film of rhombohedral SrCN2(01-12) on orthorhombic Sb2Se3(100), fit 2
functional: r2SCAN+rVV10 with HSE06 band edges
valence band offset (SrCN2 relative to Sb2Se3): -0.325 eV
conduction band offset (SrCN2 relative to Sb2Se3): 2.74 eV

film of cubic BaS(100) on zircon GdVO4(110)
functional: r2SCAN+rVV10
ideal work of separation: 0.499 J/m2
minimum distance across the interface d_min: 2.71 Å
interface dipole potential step ΔV: -0.910 eV

film of cubic TmMg(100) on orthorhombic La2TiO5(010)
functional: r2SCAN+rVV10
minimum distance across the interface d_min: 2.11 Å
interface dipole potential step ΔV: 1.67 eV

film of tetragonal Mn2Au(001) on cubic NaCl(110)
functional: r2SCAN+rVV10
remark: this method failed a lab check: work of separation
ideal work of separation: 0.595 J/m2

film of face-centered cubic Pt(100) on matlockite-type BaHCl(001)
functional: r2SCAN+rVV10
remark: this method failed a lab check: work of separation
ideal work of separation: 0.816 J/m2

film of cubic LaAlO3(110) on orthorhombic YCrO3(100)
functional: r2SCAN+rVV10
ideal work of separation: 3.73 J/m2
minimum distance across the interface d_min: 1.93 Å
interface dipole potential step ΔV: 0.197 eV

rhombohedral CdCN2(01-12) with a hexagonal Mg(10-11) overlayer
functional: r2SCAN+rVV10 with HSE06 band edges
remark: this method failed a lab check: a barrier's change between two metals on one substrate
n-type Schottky barrier: 1.61 eV
p-type Schottky barrier: 1.99 eV

P-1 Mg2V2O7(001) on I-42m Cu2ZnGeS4(110)
functional: r2SCAN+rVV10 with HSE06 band edges
valence band offset (Mg2V2O7 relative to Cu2ZnGeS4): -2.78 eV
conduction band offset (Mg2V2O7 relative to Cu2ZnGeS4): -0.222 eV

MnW/amorphous SiO2 gate stack
functional: r2SCAN with HSE06 band edges
remark: a learned potential made the glass; doubtful
p-type Schottky barrier: 5.03 eV

Fm-3m ZrC(100) on P4/nmm AgLaOS(001)
functional: r2SCAN+rVV10 with HSE06 band edges
remark: this method failed a lab check: a barrier's change between two metals on one substrate
n-type Schottky barrier: 1.33 eV
p-type Schottky barrier: 1.06 eV

RuTi on amorphous Al2O3
functional: DFT-r2SCAN
remark: a learned potential made the glass
metal work function after separation from the dielectric: 3.55 eV
unrelaxed W_sep: 2.98 J/m2

amorphous Al0.7Ga0.3O1.5 on GaN
functional: r2SCAN with hybrid band edges
remark: a learned potential made the glass; this method failed a lab check: barrier for electrons
conduction band offset (Al0.7Ga0.3O1.5 minus GaN): 1.74 eV

Pt(001) on HfSiO4(100) (zircon structure)
functional: r2SCAN+rVV10 with HSE06 band edges
n-type Schottky barrier: 3.59 eV

Tl(10-10)/MoTe2 monolayer
functional: r2SCAN+rVV10
unrelaxed work of adhesion: 0.414 J/m2
equilibrium interlayer distance deq: 3.17 Å
contact work function: 3.67 eV
shift of the vacuum level caused by the 2D overlayer: 0.383 eV

film of trigonal PtSe2(0001) on tetragonal LaCuOSe(100)
functional: r2SCAN+rVV10
minimum distance across the interface d_min: 3.13 Å
interface dipole potential step ΔV: 1.16 eV

film of rhombohedral AlF3(0001) on foordite SnNb2O6(001)
functional: r2SCAN+rVV10
ideal work of separation: 1.32 J/m2
minimum distance across the interface d_min: 1.73 Å
interface dipole potential step ΔV: 2.61 eV

Pm-3m TbHg(100) on R3c LiNbO3(11-20)
functional: r2SCAN+rVV10
remark: this method failed a lab check: work of separation
ideal work of separation: 2.79 J/m2

F-43m ScNiSb(110) on Fd-3m C(110)
functional: r2SCAN+rVV10
minimum distance across the interface d_min: 2.10 Å

R-3m RbHoO2(10-14) on Pbcm TlF(001), fit 2
functional: r2SCAN+rVV10
ideal work of separation: 0.757 J/m2
minimum distance across the interface d_min: 2.27 Å
interface dipole potential step ΔV: -1.08 eV

Co(10-10)/PtSe2 monolayer
functional: r2SCAN+rVV10 with HSE06 band edges
remark: this method failed a lab check: a barrier's change between two contacts, against spectra
n-type Schottky barrier: 1.08 eV
p-type Schottky barrier: 0.665 eV

film of tetragonal Zr2Ni(110) on hexagonal Ru(0001)
functional: r2SCAN+rVV10
ideal work of separation: 4.80 J/m2
minimum distance across the interface d_min: 2.67 Å
interfacial contact potential: -1.58 eV

vertical ZrNCl/GeS heterostructure of monolayers
functional: HSE06 with r2SCAN's spin-orbit shift
calculated band gap Eg of GeS: 2.38 eV
calculated band gap Eg of ZrNCl: 2.88 eV

film of cubic ZrO2(111) on rhombohedral Sb2Te3(0001)
functional: r2SCAN+rVV10
ideal work of separation: 0.374 J/m2
minimum distance across the interface d_min: 2.95 Å
interface dipole potential step ΔV: 0.225 eV

MoSi2N4 on MoS2
functional: r2SCAN+rVV10 with HSE06 band edges
conduction band offset (MoSi2N4 relative to MoS2): 0.585 eV